Simulation summary

- monoclinic AgLiF$_{2}$ (C2/m, #12): r2SCAN meta-GGA effective mass of electrons 1.10 m_0
- PbBi2Nb2O9 (I4/mmm): r2SCAN meta-GGA effective mass of electrons 0.48 m_0